DFT results

r2SCAN + spin-orbit coupling run on GaBaKF₆ (P312) finished: r2SCAN+SOC band gap = 6.79 eV
DFT-r2SCAN run on GeRuTe (P2₁/c) finished: unsigned quadrupole coupling constant (QCC) of Ru = 140 MHz, highest pure quadrupole resonance frequency of ruthenium = 37.4 MHz, Te-site V_zz = 27.2 ×10²¹ V/m², Te quadrupolar asymmetry parameter η_Q = 0.34
r2SCAN+U run on kieserite-type MnSeO₄·H₂O finished: electron band mass = 0.55 mₑ
r2SCAN+rVV10 run on K3Ac3SnS8 (R-3m) finished: mean energy of the filled tin 5s states measured from the valence band edge = -6.64 eV, tin 5p occupation number per atom = 1.9, sulfur 3p occupation number per atom = 4.8, mean energy of the filled sulfur 3p states measured from the valence band edge = -0.97 eV
r2SCAN+rVV10 run on Rb4RhSCl12 (P4/mmm) finished: closest Rh–Cl contact distance = 2.32 Å, closest S–Cl contact distance = 2.32 Å, closest Rb–Cl contact distance = 3.43 Å
DFT-r2SCAN run on CuPdNb₃ (I4mm) finished: mean net atomic charge of Nb from Bader analysis = 0.42 e, mean net atomic charge of Pd from Bader analysis = -0.86 e, mean net atomic charge of Cu from Bader analysis = -0.39 e
r2SCAN+U run on MoAl₂La₃O₉ (P3̄m1) finished: formation energy = -3.38 eV/atom
DFT-r2SCAN run on Ni₇GeSb₂ (I4/mmm) finished: mean Bader basin volume V_Bader of Ni = 12.1 Å³, mean Bader basin volume V_Bader of Ge = 12.4 Å³, mean Bader basin volume V_Bader of Sb = 20.0 Å³
r2SCAN+rVV10 run on Cs2ZnSn3Se8 (P212121) finished: tin 5p occupation number per atom = 2.1, selenium 4p occupation number per atom = 4.7, mean energy of the filled selenium 4p states measured from the valence band edge = -1.75 eV
r2SCAN+rVV10 run on InTlRbCl₃ (C2/m) finished: effective mass of holes at an angle of 11° to [101̄] = 0.53 mₑ, effective mass of holes at an angle of 24° to [101] = 1.4 mₑ, effective mass of holes in the b direction = 1.8 mₑ
DFT-r2SCAN run on MoIn₂O₆ (P4₂/mnm) finished: valence-band separation E_v1 − E_v2 = 0.21 eV
DFT-r2SCAN run on sodium bromate (P2₁3) finished: electron band mass = 4.80 mₑ
DFT-r2SCAN run on Ga₂Rh₅HfY₂ (P4/mbm) finished: CIELAB lightness = 75, a* value = 2, yellowness (b*) = 13, C* (CIELAB color) = 13
r2SCAN+rVV10 shifted to the HSE06 gap run on K3Bi3TiS8 (R-3m) finished: refractive index perpendicular to the c axis at 589 nm = 4.92, index of refraction along c at a wavelength of 589 nm = 2.58
DFT-r2SCAN run on TlTi₃C (Pm3̄m) finished: elastic stiffness constant C11 = 285 GPa, elastic stiffness constant C12 = 90.7 GPa, elastic stiffness constant C44 = 72.7 GPa
r2SCAN+rVV10 run on C₁₆H₁₆Cl₂N₄O₆ (P1̄) finished: compression modulus = 16 GPa
DFT-r2SCAN run on Zr4Ga3Al (Pmm2) finished: interband imaginary permittivity ε″ at 0.5 eV = 30, interband imaginary permittivity ε″ at 0.75 eV = 29, interband imaginary permittivity ε″ at 1 eV = 26, interband imaginary permittivity ε″ at 1.25 eV = 20, interband imaginary permittivity ε″ at 1.5 eV = 18, interband imaginary permittivity ε″ at 2 eV = 12
DFT-r2SCAN run on Au₂Pd₆Mg (C2/m) finished: mean net atomic charge of Mg from Bader analysis = 1.63 e, mean net atomic charge of Pd from Bader analysis = -0.14 e, mean net atomic charge of Au from Bader analysis = -0.41 e
DFT-r2SCAN run on Ga₄InAg₄ (P4₂/nmc) finished: CIELAB lightness = 89, a* value = 0.00, yellowness (b*) = 0.00, C* (CIELAB color) = 1
DFT-r2SCAN run on ZnAg₂Cu (Imm2) finished: formation energy = 0.02 eV/atom
DFT-r2SCAN run on K2Sn2S3 (I213) finished: E_g (r2SCAN, no SOC) = 1.25 eV
DFT-r2SCAN run on Cu₅O₁₃P₃ (P2₁/m) finished: g(E_F) = 0.15 per eV per atom
r2SCAN+U run on CrIn₂Na₃O₆ (C2/m) finished: highest spin moment in any atom-centred sphere = 2.51 Bohr magnetons
DFT-r2SCAN run on Ti₃CAs (Cmcm) finished: reflectance at 450 nm = 43 %, reflectance at 550 nm = 48 %, reflectance at 633 nm = 51 %, reflectance at 650 nm = 52 %